DFT results

We ran r²SCAN on BaMoO4 (I4_1/a, no. 88) (pressure: 16 GPa) and found that its volume is 14.1 A^3/atom.